Q: What does BLYP give for the (100) WMoC surface (Pca2₁) (6.0-Å-thick slab)?
A: The density of states within about 0.2 eV of the Fermi energy is 0.708 states/eV per atom.

Task: estimate the vdW-DF2 result for substitutional Sn on the Al site (site 4 of 5) in InAl₅As₄Sb₂ (P3m1) (1-in-20 replacement) (remark: doubtful: the moment doesn't fit the electron count, so bands are partly filled on this k-mesh).
Answer: net spin magnetization integrated over the cell 0.657 μB and largest single-site spin moment (m_max) 0.084 μB

Task: estimate the r²SCAN+rVV10 result for neutral interstitial Co in CoSe (P-3m1) (36-atom supercell, Co-rich conditions).
Answer: formation energy E_f 1.22 eV

Task: estimate the DFT-LDA result for a neutral Ag vacancy (site 2 of 7) in AuAg₁₄Bi (Amm2) (32 atoms per supercell).
Answer: density of states within about 0.4 eV of the Fermi energy 0.302 states/eV per atom

Q: What does HSE give for the (100) CsLiCl₂ surface (P4/nmm) (12.1-Å-thick slab)?
A: The conduction band minimum below the vacuum level is 1.07 eV.

Task: estimate the r²SCAN result for LiRaAgAs₂ (I-4m2).
Answer: atomic volume 23.7 Å³/atom

Q: What does optB88-vdW give for the (100) Mg₄CuZn surface (I422) (6.5-Å-thick slab)?
A: The work function Φ is 3.62 eV.

Q: What does PET-OMAD-S (machine-learned potential) give for Cu₂BSe₃ (Cmc2₁)?
A: The bulk modulus K is 86 GPa.

Task: estimate the vdW-DF-cx+U+SOC result for a sheet of CoBr2 (P-3m1) (4 layers).
Answer: ionisation energy 6.55 eV

Task: estimate the PET-OMat-S (machine-learned potential) result for Pd2AuZn (P4/mmm).
Answer: atomic volume 15.5 Å³/atom

Q: What does HSE give for the (100) In₅P₃Sb₂ surface (C2) (14.5-Å-thick slab)?
A: The computed energy band gap is 1.39 eV.

Q: What does r²SCAN give for the (010) CuTiGe surface (Pnma) (5.7-Å-thick slab)?
A: The surface energy per unit area is 1.92 J m-2.

Q: What does GGA-PBEsol give for the (10-11) surface of Ca6Sn2O (P-3m1) (12.3 Å film)?
A: The work function Φ is 3.04 eV.

Q: What does r²SCAN+SOC give for In substituting for Sn in Ti3Sn (Pm-3m) (1 in 8)?
A: The density of states within about 0.4 eV of the Fermi energy is 1.342 states/eV per atom.

Task: estimate the vdW-DF-cx result for the (100) Mg₂Ga₂Al₃ surface (C2/m) (9.5-Å-thick slab) (remark: doubtful: it includes the strain energy of another functional's geometry).
Answer: surface energy per unit area 0.90 J m-2

Task: estimate the r²SCAN result for a neutral Pd vacancy in Sc₅Pd₄Ge₆ (C2/m) (pure-element reservoirs, 30-atom supercell).
Answer: formation energy E_f 2.02 eV